First-principles data

Au4SnSiBi4 [Pm] / PET-OMAD-S (machine-learned potential) / mean atomic volume 25.0 Å³/atom
PtSnTe3S [P3m1] / rVV10 / mean atomic volume 27.0 Å³/atom
In₂AlGaAs₂Sb₂ [Pm, no. 6], biaxially strained by +1.5% in the (001) plane / DFT-PBEsol / mean atomic volume 28.9 Å³/atom
HfPd₆In [P4/mmm, no. 123] / DFT (LDA) / mean atomic volume 15.1 Å³/atom
ordered Sr₀.₅Ca₀.₅O [Pnma, no. 62] / SevenNet-0 (machine-learned potential) / mean atomic volume 16.3 Å³/atom
BaB₂SiO₆ [R-3, no. 148] / DFT (r2SCAN) / mean atomic volume 11.0 Å³/atom
NbAuAl₂ [P4/mmm, no. 123], biaxially strained by +1% in the (100) plane / optB88-vdW / mean atomic volume 16.5 Å³/atom
Na2ThPbSeS3 [Pm] / SevenNet-0 (machine-learned potential) / mean atomic volume 26.3 Å³/atom
Cs₄Cu₄Te₃Se [Cm, no. 8], uniaxially strained by -3% along [100] / PET-OMAD-S (machine-learned potential) / mean atomic volume 38.6 Å³/atom
Ni₃In₂Au [P6/mmm, no. 191] / DFT (r2SCAN) / mean atomic volume 16.6 Å³/atom
anti-ThCr2Si2-type Er2BiO2 [I4/mmm] / DFT (r2SCAN) / mean atomic volume 20.5 Å³/atom
In₃AlSbAs₃ [Amm2, no. 38] / DFT-PBEsol / mean atomic volume 28.4 Å³/atom